DFT results

formula  space group  case  functional  result
Ti2MoGe6  C222  Ta substitutional on Ti (TaTi), 1 in 8  GGA-PBEsol  density of states within about 0.4 eV of the Fermi energy 0.365 states/eV per atom
Sr2N2I  C2/c  P substituting for N, 1 in 12  GGA-PBEsol  substitution energy 0.37 eV
Sr8Te3SeH8  C2/m  -  PET-OMat-S (machine-learned potential)  average volume per atom 22.3 A^3/atom
FeCo4Pd3Pt2  Pmmm  -  r²SCAN-L  magnetic moment 1.23 μ_B/atom
RhPd3Au5  Imm2  -  MS-PBEl  density of states within about 0.4 eV of the Fermi energy 0.965 states/eV per atom
HfMn2Pt9  P4/mmm  -  GGA-PBEsol  formation energy per atom -0.57 eV/atom
gamma-Nb4N3  I4/mmm  -  PBEsol+DMFT  long-time d-shell moment in the paramagnet (maximum over sites) 0.075 μB; largest instantaneous d-shell magnetic moment 1.631 μB
Pt4CuSe8  R-3m  -  r²SCAN+SOC  density of states within about 0.4 eV of the Fermi energy 0.231 states/eV per atom